Simulation summary

Q: What does PBEsol+D3(BJ) give for Na2H2Te (space group C2/c, monoclinic)?
A: The calculated energy gap is 2.95 eV.

Task: estimate the PET-MAD-S 1.6 (machine-learned potential) result for rock-salt GaAs (space group Fm-3m).
Answer: polycrystalline P-wave velocity 4.502 km/s, polycrystalline transverse sound velocity 2.358 km/s and elastic-constant Debye temperature T_D 294.9 K
In experiments on GaAs (F-43m), the longitudinal speed of sound is 5.24 km/s, the transverse speed of sound is 3.35 km/s (single crystal, 300 K, piezoelectrically active shear mode) and the Debye temperature is 360 K (300 K).

Q: What does HSE06+D3 give for C6H6INO (space group P21) (at 0.5 GPa)?
A: The distance from carbon to the furthest atom in its first coordination sphere is 1.501 Å and the volumetric change is -4.450 %.

Task: estimate the r²SCAN+D3(BJ)-ATM result for C6H3F3 (space group C2/c) (at 1 GPa) (remark: doubtful).
Answer: hole effective mass (harmonic mean over directions) 4.428 m₀

Task: estimate the LDA result for YFeC2 (space group Cc, monoclinic).
Answer: mean atomic volume 11.5 A^3/atom

Q: What does r²SCAN give for TiAu4 (space group I4/m, tetragonal) (uniaxial [110] strain of -1.5%)?
A: The mean atomic volume is 16.9 A^3/atom.

Task: estimate the LDA result for NaAuF4 (space group P4/mmm, tetragonal).
Answer: density of states within about 0.2 eV of the Fermi energy 0.159 states/eV per atom

Q: What does LDA give for Ti3NbRu3Co (space group P4mm, tetragonal) (remark: doubtful)?
A: The min. optical phonon freq. at Γ (imag. as negative) is 70.42 1/cm.

Q: What does HSE06 give for BaGa2GeO6 (space group R3, rhombohedral) (R3 ordering, 33% unlike pairs)?
A: The ρ is 5.175 g/cc, the avg. NN distance r_NN is 1.974 Å, the a-axis lattice constant is 5.059 Å and the cell length c is 38.69 Å.

Q: What does PBEsol give for Co2NiAl (space group Fm-3m, cubic) (uniaxial [111] strain of -0.8%)?
A: The a-axis lattice constant is 5.574 Å, the ρ is 7.806 g/cc, the avg. NN distance r_NN is 2.399 Å, the minimum first-shell distance around Co is 2.398 Å, the distance from cobalt to the furthest atom in its first coordination sphere is 2.419 Å and the mean transverse normal strain is 0.138 %.

Q: What does M08-SO give for Ca2CdO3 (space group Immm)?
A: The calculated minimum vertical band gap is 6.559 eV.

Q: What does optB86b-vdW give for WPd2Cu (space group Fmmm, orthorhombic)?
A: The density of states within about 0.4 eV of the Fermi energy is 0.772 states/eV per atom.

Task: estimate the r²SCAN result for RbCeTe2 (space group R-3m, rhombohedral).
Answer: net spin moment 0.25 μB/atom

Task: estimate the PBEsol result for FeAu5Ag2 (space group I4/mmm, tetragonal) (remark: without LO-TO splitting).
Answer: highest optical phonon frequency at Γ 170 1/cm

Q: What does MS2 give for SiSn (space group P-4m2, tetragonal) (remark: doubtful: the gap is so narrow that the bands may be crossed or inverted)?
A: The calculated minimum vertical band gap is 0.103 eV.

Task: estimate the SevenNet-l3i5 (machine-learned potential) result for AgAlSTe (space group P1, triclinic) (P1 ordering, 58% unlike pairs).
Answer: mean atomic volume 26.3 A^3/atom

Q: What does HSE12s+SOC give for PtPd2Au (space group P4/mmm) (+2% biaxial strain in the (001) plane)?
A: The density of states within about 0.2 eV of the Fermi energy is 0.849 states/eV per atom, the mean Fermi speed is 3.847 10⁵ m/s and the average in-plane normal stress (+ tensile, − compressive) is 2.000 GPa.

Q: What does r²SCAN give for Nb2Ni7 (space group C2/m) (+1.5% shear strain between [100] and [010])?
A: The density of states within about 0.2 eV of the Fermi energy is 0.723 states/eV per atom, the E(ε) − E(0) is 0.962 meV per atom and the τ is 1.727 GPa.

Q: What does r²SCAN+rVV10 give for Si (space group C2/m, monoclinic)?
A: The calculated minimum vertical band gap is 0.694 eV.
Experimentally, Si (phase not stated) has a smallest direct gap of 3.4 eV (4.2 K, at the Γ point).

Task: estimate the mBEEF result for InAlSb2 (space group P6_3mc, hexagonal) (in the unit cell of GaAlSb2).
Answer: density of states within about 0.2 eV of the Fermi energy 0.313 states/eV per atom

Task: estimate the PBEsol result for HfTa2Fe3 (space group P4/mmm, tetragonal).
Answer: net spin moment 0.31 μB/atom

Task: estimate the HSE06 result for MoN (space group Pnma).
Answer: density of states within about 0.2 eV of the Fermi energy 0.249 states/eV per atom

Task: estimate the r²SCAN result for MoNi7 (space group P-6m2, hexagonal) (-0.5% equibiaxial strain in (0001)).
Answer: mean atomic volume 10.9 A^3/atom

Q: What does PBEsol give for AgAu5In4Sb4 (space group P-1, triclinic) (biaxially strained by +1.5% in the (100) plane, cell otherwise fixed)?
A: The density of states within about 0.4 eV of the Fermi energy is 0.393 states/eV per atom, the E(ε) − E(0) is 5.450 meV per atom and the average in-plane normal stress (+ tensile, − compressive) is 2.393 GPa.

Q: What does r²SCAN give for LaAu4Sn3 (space group P4/mmm, tetragonal)?
A: The formation energy per atom is -0.40 eV/atom.

Q: What does BEEF-vdW give for Ti3Ni3PtSb4 (space group Cm, monoclinic) (remark: doubtful: it includes the strain energy of another functional's geometry)?
A: The formation energy per atom is -0.54 eV/atom.

Task: estimate the HSE03 result for Hf4PdPtNi2Si4 (space group Pm, monoclinic).
Answer: calculated minimum vertical band gap 0.853 eV

Q: What does M05-2X give for Ba2SnSeS6 (space group Pmn2_1, orthorhombic)?
A: The calculated energy gap is 3.81 eV.

Task: estimate the r²SCAN result for PdSe (space group P63/mmc).
Answer: bulk elastic modulus 120 GPa

Task: estimate the SevenNet-l3i5 (machine-learned potential) result for MnFe3Al2 (space group P-3m1).
Answer: elastic constant C44 65.28 GPa, ν_VRH 0.313, polycrystalline P-wave velocity 6.446 km/s, polycrystalline transverse sound velocity 3.364 km/s and elastic-constant Debye temperature T_D 494.4 K

Task: estimate the r²SCAN result for ZrNbSiGe (space group Pmmm, orthorhombic) (+1% equibiaxial strain in (100)).
Answer: mean atomic volume 17.7 A^3/atom

Q: What does r²SCAN give for Cs2ThBr6 (space group Fm-3m, cubic) (remark: doubtful)?
A: The hole effective mass (harmonic mean over directions) is 1.625 m₀.